First-principles data

compound & symmetry & case & method & remark & result \\
\hline
bilayer of GaSe-type Ga2SSe (S-Ga-Ga-Se from the bottom) on GaSe in AbbA CaaC stacking & - & stacking written from the bottom layer up, anion sites capitalized, lattice mismatch fully accommodated by strain & HSE06-D3(BJ) on r2SCAN+rVV10 geometries & not checked against measurements; sensitive to the layer spacing, which this method didn't relax & energy relative to AbbA BccB stacking 2.16 meV per unit cell \\
cobalt & No. 225 & close-packed B-type step (triangular microfacet) on the (111) surface, obtained from the unreconstructed stepped (775) surface with single-layer steps and 13.4 Å terraces & DFT (PBEsol) & - & lowering of the step energy by relaxation (per period) 36 meV; number of missing neighbours per period (within 2.94 Å, beyond the terraces') 2; step period 2.45 Å; step height 2.00 Å \\
In-Ga-Zn oxide (amorphous, 2:1:3 metal atomic ratio) & - & O atom (bonded to 2 In and 2 Zn; 3.17 Å from the defect) at an O vacancy holding two H (charge 0; as two H on metals; the missing O was bonded to 3 In and 1 Zn; nearest metals In at 2.0 Å, In at 2.1 Å, Zn at 2.5 Å, In at 2.6 Å and Zn at 3.2 Å) & HSE06 on r2SCAN geometries & such values missed their lab check; a learned potential made the glass & quadrupole coupling C_Q of ¹⁷O -3.52 MHz \\
hydroxylated monoclinic HfO2(001), with 7.6 bridging OH per nm² & - & reaction O-Zr(NMe2)3* + H2O → O-Zr(NMe2)2(OH)* + HNMe2 (co-reactant's ligand exchange; following O-H* + Zr(NMe2)4 → O-Zr(NMe2)3* + HNMe2; the grafted Zr is bonded to two O and one OH of the surface), 1.06 nm² cell & HSE06-D3(BJ)//r2SCAN+rVV10 & r2SCAN+rVV10 missed its lab check on barriers; a higher saddle may lie on the way; a lower path may exist; the barrier may be largely the molecule's release from another site; the path ends above the lowest product, and the step's own rise may be far lower & overall barrier (largest rise from any state to a later one, desorption included) 1.01 eV \\